Computed values

Compound; Space group; System; Functional; Result; experimental value
Ba2Ni2Ga; P-3m1; -; r²SCAN+rVV10; "crystal density 5.42 g cm⁻³; ΔE vs. competing phases 0 meV/atom; E_coh per atom 3.70 eV atom⁻¹; DOS(EF) 0.68 per eV per atom"; -
IrZn4; I4/m; -; DFT (PBEsol); "crystal density 11.09 g cm⁻³; ΔE vs. competing phases 36 meV/atom; DOS(EF) 0.32 per eV per atom"; -
ordered CuIn0.5Ga0.5S2; I-42m; -; r2SCAN meta-GGA; "crystal density 4.60 g cm⁻³; ΔE vs. competing phases 3 meV/atom; E_coh per atom 3.78 eV atom⁻¹"; -
Mg2Rh3Si; Cmmm; -; r2SCAN meta-GGA; "crystal density 7.75 g cm⁻³; ΔE vs. competing phases -32 meV/atom; E_coh per atom 4.83 eV atom⁻¹; DOS(EF) 0.21 per eV per atom"; -
CaMnRuGe2; I-4m2; -; r2SCAN meta-GGA; "crystal density 6.33 g cm⁻³; ΔE vs. competing phases 6 meV/atom; E_coh per atom 4.41 eV atom⁻¹; DOS(EF) 0.41 per eV per atom"; -
ErPd3S4; Pm-3n; -; r2SCAN meta-GGA; "crystal density 6.94 g cm⁻³; ΔE vs. competing phases 18 meV/atom; DOS(EF) 0.42 per eV per atom"; -
Ba2Pd2Ge; Fdd2; -; r2SCAN meta-GGA; "crystal density 7.07 g cm⁻³; ΔE vs. competing phases 20 meV/atom; E_coh per atom 3.94 eV atom⁻¹; DOS(EF) 0.08 per eV per atom"; -
Bi16Sn15RuO56; P-1; -; r2SCAN meta-GGA; "crystal density 8.39 g cm⁻³; ΔE vs. competing phases 15 meV/atom; E_coh per atom 4.44 eV atom⁻¹"; -
Ta; Im-3m; no spin; r2SCAN meta-GGA; "crystal density 16.66 g cm⁻³; E_coh per atom 7.95 eV atom⁻¹; DOS(EF) 1.225 per eV per atom"; "Ta (Im-3m): cohesive energy = 8.089 eV per atom (0 K); Ta (cubic, Im-3m): density = 16.6 g/cm³"
Bi2In3O8; C2/m; -; r2SCAN meta-GGA; "crystal density 7.81 g cm⁻³; ΔE vs. competing phases 101 meV/atom; E_coh per atom 4.13 eV atom⁻¹; DOS(EF) 0.33 per eV per atom"; -
ordered Mg0.5Hg0.5S; P-4m2; -; r²SCAN+rVV10; "crystal density 5.02 g cm⁻³; ΔE vs. competing phases 56 meV/atom; E_coh per atom 3.08 eV atom⁻¹"; -
CaBi4O9; Cmc2_1; -; r2SCAN meta-GGA; "crystal density 8.32 g cm⁻³; ΔE vs. competing phases 0 meV/atom; E_coh per atom 4.04 eV atom⁻¹"; -
Ge3Se4; P-1; -; r²SCAN+rVV10; "crystal density 4.98 g cm⁻³; ΔE vs. competing phases 79 meV/atom; E_coh per atom 3.46 eV atom⁻¹"; -
LiRhSi; P4/nmm; -; r2SCAN meta-GGA; "crystal density 4.74 g cm⁻³; ΔE vs. competing phases 60 meV/atom; E_coh per atom 4.59 eV atom⁻¹; DOS(EF) 0.19 per eV per atom"; -
hexagonal RbMgF3; -; -; r²SCAN+rVV10; "crystal density 4.05 g cm⁻³; ΔE vs. competing phases 9 meV/atom; E_coh per atom 4.65 eV atom⁻¹"; -
Pb2ZrS4; Pbam; -; r²SCAN+rVV10; "crystal density 6.09 g cm⁻³; ΔE vs. competing phases 24 meV/atom; E_coh per atom 4.64 eV atom⁻¹"; -